Computed values

LDA run on Rb2NaAlCl6 (space group Fm-3m) finished: strong-absorption edge at α = 10 × 10⁴ cm⁻¹ = 6.023 eV, power reflection coefficient at 589 nm = 8.948 %, refractive index n (λ = 589 nm) = 1.854, absorption index k at 589 nm = 0.000, refractive index n (λ = 193 nm) = 2.332, absorption index k at 193 nm = 0.180
HSE06 run on Sr2HfS4 (space group No. 139) finished: strong-absorption edge at α = 10 × 10⁴ cm⁻¹ = 2.971 eV, power reflection coefficient at 589 nm = 20.62 %, refractive index n (λ = 589 nm) = 2.663, absorption index k at 589 nm = 0.036, refractive index n (λ = 193 nm) = 2.224, absorption index k at 193 nm = 1.122
r2SCAN+rVV10 run on NaAgF2 (space group P63/mmc) finished: strong-absorption edge at α = 10 × 10⁴ cm⁻¹ = 4.662 eV, power reflection coefficient at 589 nm = 6.455 %, refractive index n (λ = 589 nm) = 1.681, absorption index k at 589 nm = 0.000, refractive index n (λ = 193 nm) = 1.668, absorption index k at 193 nm = 0.530
r2SCAN run on ScCuO2 (space group No. 12) finished: strong-absorption edge at α = 10 × 10⁴ cm⁻¹ = 2.681 eV, power reflection coefficient at 589 nm = 19.65 %, refractive index n (λ = 589 nm) = 2.592, absorption index k at 589 nm = 0.000, refractive index n (λ = 193 nm) = 2.430, absorption index k at 193 nm = 1.033
MN15 run on SrMg2Bi2 (space group I4/mmm) finished: strong-absorption edge at α = 10 × 10⁴ cm⁻¹ = 2.226 eV, power reflection coefficient at 589 nm = 39.59 %, refractive index n (λ = 589 nm) = 4.373, absorption index k at 589 nm = 0.293, refractive index n (λ = 193 nm) = 0.916, absorption index k at 193 nm = 2.279
r2SCAN+D3(BJ) run on Na2HgTe2 (space group No. 139) finished: strong-absorption edge at α = 10 × 10⁴ cm⁻¹ = 2.964 eV, power reflection coefficient at 589 nm = 20.27 %, refractive index n (λ = 589 nm) = 2.629, absorption index k at 589 nm = 0.139, refractive index n (λ = 193 nm) = 1.406, absorption index k at 193 nm = 1.835
rMGGAC run on Li2HgTe2 (space group No. 139) finished: strong-absorption edge at α = 10 × 10⁴ cm⁻¹ = 2.947 eV, power reflection coefficient at 589 nm = 20.89 %, refractive index n (λ = 589 nm) = 2.678, absorption index k at 589 nm = 0.109, refractive index n (λ = 193 nm) = 1.530, absorption index k at 193 nm = 2.099
LAK run on Sb3O4Br (space group No. 123) finished: strong-absorption edge at α = 10 × 10⁴ cm⁻¹ = 2.919 eV, power reflection coefficient at 589 nm = 21.83 %, refractive index n (λ = 589 nm) = 2.754, absorption index k at 589 nm = 0.006, refractive index n (λ = 193 nm) = 2.156, absorption index k at 193 nm = 1.931
RS-DDH run on RbLi2OCl (space group No. 123) finished: strong-absorption edge at α = 10 × 10⁴ cm⁻¹ = 6.332 eV, power reflection coefficient at 589 nm = 5.240 %, refractive index n (λ = 589 nm) = 1.594, absorption index k at 589 nm = 0.000, refractive index n (λ = 193 nm) = 1.923, absorption index k at 193 nm = 0.179
HSE06 run on K2Rb2SSe (space group No. 99) finished: strong-absorption edge at α = 10 × 10⁴ cm⁻¹ = 3.878 eV, power reflection coefficient at 589 nm = 10.03 %, refractive index n (λ = 589 nm) = 1.927, absorption index k at 589 nm = 0.000, refractive index n (λ = 193 nm) = 1.584, absorption index k at 193 nm = 1.008
HSE06 run on Sr3La2O5Te (space group No. 123) finished: strong-absorption edge at α = 10 × 10⁴ cm⁻¹ = 4.093 eV, power reflection coefficient at 589 nm = 13.60 %, refractive index n (λ = 589 nm) = 2.168, absorption index k at 589 nm = 0.031, refractive index n (λ = 193 nm) = 2.314, absorption index k at 193 nm = 1.302
AM05 run on KAsS2 (space group No. 164) finished: strong-absorption edge at α = 10 × 10⁴ cm⁻¹ = 1.912 eV, power reflection coefficient at 589 nm = 40.30 %, refractive index n (λ = 589 nm) = 4.400, absorption index k at 589 nm = 0.566, refractive index n (λ = 193 nm) = 0.685, absorption index k at 193 nm = 1.386